{"compound": "WCo5", "space_group": "No. 65", "system": "biaxial ε_∥ = -1.2%, (001) plane", "method": "EAM (force field)", "remark": "doubtful: it relaxed to a cell whose proportions differ from the given one's by over 8%", "volume [Å³ per atom]": 12}